DFT results

According to r²SCAN+rVV10, Be3ONF in R3m has an enthalpy of formation of -2.39 eV atom⁻¹.